Simulation summary

DFT (LDA) predicts that a two-dimensional crystal of Bi3SbTeSe5 has a conduction band minimum below the vacuum level of 5.1 eV. rigid-ion Morse (force field) gives ordered Ge0.25Si0.75O2 (space group C2) an average volume per atom of 14 A^3/atom.